Simulation summary

Al₃Ga₄ZnSr₂ [#115] by WC → electronic DOS in a window of about ±0.4 eV centered on the Fermi energy 0.260 states/eV per atom
LuPdAl [P31m] by rev-vdW-DF2 → electronic DOS in a window of about ±0.4 eV centered on the Fermi energy 0.620 states/eV per atom
GeO₂ (100) [#62], t_film = 7.2 Å by revTPSS (remark: doubtful: it includes the strain energy of another functional's geometry) → surface energy per unit area 1.06 J/m²
PbLiRbCl₆ (112̄0) [#149], t_film = 13.2 Å by PBEsol → valence band maximum below the vacuum level 6.64 eV